Calculated properties

Crystal & Case & Functional & Remark & Result \\
\hline
free-standing (011) slab of polar orthorhombic (Pca21) Hf0.5Zr0.5O2 with 8 cation layers & polar c axis, alternating Hf/Zr planes, 2 × (F⁻ added to the positive face, O → F on the negative face) per 37 Å² surface cell & r2SCAN+rVV10 & not checked against measurements; it may have no barrier to the lower form; only metastable & avg. cation Bader charge, cation layer no. 1 from positive polar face 2.64 e; avg. cation Bader charge, cation layer no. 2 from positive polar face 2.68 e; avg. cation Bader charge, cation layer no. 3 from positive polar face 2.66 e; avg. cation Bader charge, cation layer no. 4 from positive polar face 2.67 e; avg. cation Bader charge, cation layer no. 5 from positive polar face 2.67 e; avg. cation Bader charge, cation layer no. 6 from positive polar face 2.66 e \\
free-standing (110)-cut slab of CaF₂-type CeO2 (Fm-3m) containing 8 cation planes & bare slab subjected to a biaxial strain of +2% & r2SCAN+rVV10 & not checked against measurements & mean Bader charge of the cations in cation layer 1, counted inward from the surface and averaged over the two faces 2.31 e; mean Bader charge of the cations in cation layer 2, counted inward from the surface and averaged over the two faces 2.38 e; mean Bader charge of the cations in cation layer 3, counted inward from the surface and averaged over the two faces 2.39 e; mean Bader charge of the cations in cation layer 4, counted inward from the surface and averaged over the two faces 2.39 e \\